r²SCAN gives Ga₃ZnRh₄La₂ (P4̄m2, No. 115) a σ_abs/V for a small spherical nanoparticle in water at λ = 400–700 nm of 16 μm²/μm³ and a σ_abs/V for a small spherical nanoparticle in water at λ = 700–1350 nm of 5.0 μm²/μm³.

r²SCAN gives AuNbB (Cmcm, No. 63) a 4d-projected local density of states at the Fermi level per eV per niobium atom of 0.68, a 5d-projected local density of states at the Fermi level per eV per gold atom of 0.091 and a 2p-projected local density of states at the Fermi level per eV per boron atom of 0.060.

r²SCAN predicts that PtNiCoFe (Pmmm, No. 47) has a Pt 5d orbital occupancy per atom of 9.0 and an occupied Pt 5d band center relative to the Fermi level of -4.00 eV.

r²SCAN predicts that Gd₂EuO₄ (Fd3̄m, No. 227) has a Eu 5d orbital occupancy per atom of 0.9, a centroid of the occupied Eu 5d PDOS (E_VBM = 0) of -5.11 eV, a Eu 4f orbital occupancy per atom of 6.9, a centroid of the occupied Eu 4f PDOS (E_VBM = 0) of -0.10 eV, a Gd 5d orbital occupancy per atom of 1.2 and a centroid of the occupied Gd 5d PDOS (E_VBM = 0) of -5.43 eV.

r²SCAN gives CrWV₂ (P4/mmm, No. 123) a σ_abs/V for a small spherical nanoparticle in water at λ = 400–700 nm of 8.9 μm²/μm³ and a σ_abs/V for a small spherical nanoparticle in water at λ = 700–1350 nm of 4.5 μm²/μm³.

r2SCAN+rVV10 gives InMgCsAs₂ (C2/m, No. 12) (remark: elastically unstable) an elastic modulus c44 of -6.8 GPa, an elastic modulus c55 of 8.3 GPa, an elastic modulus c66 of 17.8 GPa, an elastic modulus c15 of 0.0 GPa, an elastic modulus c25 of 0.9 GPa and an elastic modulus c35 of -1.7 GPa.

r²SCAN gives Zr₃GeP (Cmcm, No. 63) an elastic modulus c44 of 53.3 GPa, an elastic modulus c55 of 73.2 GPa and an elastic modulus c66 of 89.0 GPa.

r²SCAN predicts that Al₃Sr₂ (Fdd2, No. 43) has a R at λ = 450 nm of 53 %, a R at λ = 550 nm of 60 %, a R at λ = 633 nm of 62 % and a R at λ = 650 nm of 62 %.